Simulation summary

With PBEsol, we obtain for Cs3RbN6I2 in P4 an arithmetic mean of the Voigt and Reuss shear moduli of 8.47 GPa, a VRH Young's modulus of 21.42 GPa, a highest zone-center phonon frequency of the computed cell of 2089 1/cm, an alloy formation enthalpy from the P4/mbm parent compounds Rb2N3I and Cs2N3I of 2.269 meV per atom, a Poisson's ratio (Voigt–Reuss–Hill average) of 0.265 and a longitudinal acoustic velocity (polycrystalline average) of 2.568 km s⁻¹.
Calculations on double perovskite Sr2AlTaO6 (pressure: 10 GPa) with PBEsol yield an arithmetic mean of the Voigt and Reuss shear moduli of 133.5 GPa, a VRH Young's modulus of 334.9 GPa, an elastic stiffness coefficient c11 of 406.8 GPa, an elastic stiffness coefficient c12 of 137.3 GPa and an elastic stiffness coefficient c44 of 132.7 GPa.
With HSE06, we obtain for BaCaAu2P2 in P-3m1 an arithmetic mean of the Voigt and Reuss shear moduli of 40.21 GPa, a VRH Young's modulus of 100.9 GPa, an elastic stiffness coefficient c11 of 155.7 GPa, an elastic stiffness coefficient c12 of 52.80 GPa, an elastic stiffness coefficient c13 of 34.58 GPa and an elastic stiffness coefficient c33 of 90.79 GPa.
Calculations on CdPbP2 in I-42d with PET-OMAD-S (machine-learned potential) yield an arithmetic mean of the Voigt and Reuss shear moduli of 23.68 GPa, a VRH Young's modulus of 62.12 GPa, an elastic stiffness coefficient c11 of 73.92 GPa, an elastic stiffness coefficient c12 of 44.57 GPa, an elastic stiffness coefficient c13 of 45.22 GPa and an elastic stiffness coefficient c33 of 76.32 GPa.
With PET-OMAD-S (machine-learned potential), we obtain for MoP2 in C2/m an arithmetic mean of the Voigt and Reuss shear moduli of 105.4 GPa, a VRH Young's modulus of 264.4 GPa, a Poisson's ratio (Voigt–Reuss–Hill average) of 0.254, a longitudinal acoustic velocity (polycrystalline average) of 7.238 km s⁻¹, a polycrystalline transverse sound velocity of 4.156 km s⁻¹ and a Debye temperature from elastic constants of 566.0 K.
With PET-OMat-S (machine-learned potential), we obtain for SrCdZn2Si2 in P-3m1 an arithmetic mean of the Voigt and Reuss shear moduli of 14.14 GPa, a VRH Young's modulus of 39.05 GPa, an elastic stiffness coefficient c11 of 122.5 GPa, an elastic stiffness coefficient c12 of 48.75 GPa, an elastic stiffness coefficient c13 of 28.54 GPa and an elastic stiffness coefficient c33 of 65.12 GPa.
With PBEsol, we obtain for SrHfSe3 in P-1 an arithmetic mean of the Voigt and Reuss shear moduli of 17.38 GPa, a VRH Young's modulus of 44.68 GPa, a Poisson's ratio (Voigt–Reuss–Hill average) of 0.285, a longitudinal acoustic velocity (polycrystalline average) of 3.049 km s⁻¹ and a polycrystalline transverse sound velocity of 1.671 km s⁻¹.
With LDA, we obtain for AsSBr in P-1 (remark: doubtful: the cell is unstable against strain in DFT) an arithmetic mean of the Voigt and Reuss shear moduli of 8.68 GPa, a VRH Young's modulus of 24.01 GPa and a Poisson's ratio (Voigt–Reuss–Hill average) of 0.384.
Calculations on MgCd2ZnS4 in P3m1 with PET-MAD-S 1.6 (machine-learned potential) yield an arithmetic mean of the Voigt and Reuss shear moduli of 19.21 GPa, a VRH Young's modulus of 52.23 GPa, an elastic stiffness coefficient c11 of 86.69 GPa, an elastic stiffness coefficient c12 of 49.91 GPa, an elastic stiffness coefficient c13 of 44.57 GPa and an elastic stiffness coefficient c33 of 107.3 GPa.
Calculations on In2SiGeO6 in P31m with PBE0-1/3 yield an arithmetic mean of the Voigt and Reuss shear moduli of 56.53 GPa, a VRH Young's modulus of 148.0 GPa, a highest zone-center phonon frequency of the computed cell of 869.9 1/cm, an alloy formation enthalpy from the P-31m parent compounds InGeO3 and InSiO3 of -13.12 meV per atom, a Poisson's ratio (Voigt–Reuss–Hill average) of 0.309 and a longitudinal acoustic velocity (polycrystalline average) of 6.334 km s⁻¹.
With PET-OMat-S (machine-learned potential), we obtain for Sr4IrAu in P4/mmm an arithmetic mean of the Voigt and Reuss shear moduli of 13.84 GPa, a VRH Young's modulus of 36.12 GPa, an elastic stiffness coefficient c11 of 50.19 GPa, an elastic stiffness coefficient c12 of 31.12 GPa, an elastic stiffness coefficient c13 of 13.50 GPa and an elastic stiffness coefficient c33 of 62.11 GPa.
Calculations on In3PAsSb in C2221 with PBEsol yield an arithmetic mean of the Voigt and Reuss shear moduli of 25.45 GPa, a VRH Young's modulus of 65.88 GPa, a Poisson's ratio (Voigt–Reuss–Hill average) of 0.294, an estimated Vickers hardness (empirical correlation) of 3.843 GPa, a longitudinal acoustic velocity (polycrystalline average) of 4.008 km s⁻¹ and a polycrystalline transverse sound velocity of 2.164 km s⁻¹.
With PET-OMat-S (machine-learned potential), we obtain for MoTiCN in P2/m an arithmetic mean of the Voigt and Reuss shear moduli of 152.4 GPa, a VRH Young's modulus of 387.3 GPa, a Poisson's ratio (Voigt–Reuss–Hill average) of 0.271, a longitudinal acoustic velocity (polycrystalline average) of 8.313 km s⁻¹, a polycrystalline transverse sound velocity of 4.660 km s⁻¹ and a Debye temperature from elastic constants of 715.6 K.
With PBEsol, we obtain for SrCaZnBi2 in Cmc21 an arithmetic mean of the Voigt and Reuss shear moduli of 22.16 GPa, a VRH Young's modulus of 55.12 GPa, a highest zone-center phonon frequency of the computed cell of 224.3 1/cm, a Poisson's ratio (Voigt–Reuss–Hill average) of 0.244, a longitudinal acoustic velocity (polycrystalline average) of 3.121 km s⁻¹ and a polycrystalline transverse sound velocity of 1.817 km s⁻¹.
Calculations on K2CoO2F in P-3m1 with PET-OMat-S (machine-learned potential) yield an arithmetic mean of the Voigt and Reuss shear moduli of 46.07 GPa, a VRH Young's modulus of 110.6 GPa, an elastic stiffness coefficient c11 of 114.1 GPa, an elastic stiffness coefficient c12 of 24.49 GPa, an elastic stiffness coefficient c13 of 29.90 GPa and an elastic stiffness coefficient c33 of 167.3 GPa.
With SevenNet-l3i5 (machine-learned potential), we obtain for Ru3As10P2 in P-1 an arithmetic mean of the Voigt and Reuss shear moduli of 34.34 GPa, a VRH Young's modulus of 93.29 GPa, a highest zone-center phonon frequency of the computed cell of 326.7 1/cm, an alloy formation enthalpy from the P-1 parent compounds RuP4 and RuAs4 of 21.64 meV per atom, a Poisson's ratio (Voigt–Reuss–Hill average) of 0.358 and a longitudinal acoustic velocity (polycrystalline average) of 4.873 km s⁻¹.